Calculated properties

Calculations on a film of TiSb2(110) [I4/mcm] on SrCu2O2(100) [I41/amd] with r2SCAN+rVV10 (remark: this method failed a lab check: work of separation) yield an ideal work of separation (W_sep) of 1.15 J m-2.
With r2SCAN with HSE06 band edges, we obtain for a film of LaOs2 on Si(100) (remark: this method failed its lab check) an electron injection barrier of 0.23 eV and a hole injection barrier of 0.89 eV.
With r2SCAN with HSE06 band edges, we obtain for a film of Ag3Sb on Si(111) (remark: this method failed its lab check) an electron injection barrier of 0.65 eV and a hole injection barrier of 0.47 eV.
With r2SCAN, we obtain for O in place of N at the interface of AlN on GaN(0001) (0.71×10¹⁴ per cm²) a segregation energy from bulk GaN of 0.26 eV and a segregation energy from bulk AlN of 0.02 eV.
With r2SCAN+rVV10 with HSE06 band edges, we obtain for BaTiO3(100) [Amm2] covered by CdSe(100) [F-43m] a band offset VBM(CdSe) − VBM(BaTiO3) of 2.34 eV and a band offset CBM(CdSe) − CBM(BaTiO3) of 0.22 eV.
Calculations on a film of Zr5Te6(10-10) [P-3m1] on Mo3Ga(111) [Pm-3n] with r2SCAN+rVV10 yield an ideal work of separation (W_sep) of 2.85 J m-2, a smallest cross-interface atomic separation of 2.63 Å and a contact potential across the interface of 0.18 eV.
Calculations on the BaZrO3/BaZr0.75Sn0.25O3 interface, (001) orientation, at the in-plane lattice constant of BaZr0.75Sn0.25O3 with a dielectric-dependent hybrid with spin–orbit coupling (remark: this method failed a lab check: barrier for electrons) yield a band offset CBM(BaZr0.75Sn0.25O3) − CBM(BaZrO3) of 0.216 eV.
Calculations on the GaAsP (P content 37.5%)/GaAs interface, (110) orientation, at the in-plane lattice constant of AlAs with HSE06 with spin–orbit coupling yield a band offset CBM(GaAs) − CBM(GaAs0.625P0.375) of -0.115 eV, a band offset VBM(GaAs0.625P0.375) − VBM(GaAs) of -0.115 eV, a computed Eg(GaAs0.625P0.375) of 1.496 eV and a computed Eg(GaAs) of 1.266 eV.